Mg4ZrN4 (P-1), (10-1)-oriented surface / DFT (r2SCAN) / valence band maximum below the vacuum level 4.18 eV
BeZn5P4 (Pmmn), (101)-oriented surface / DFT (r2SCAN) / valence band maximum below the vacuum level 4.65 eV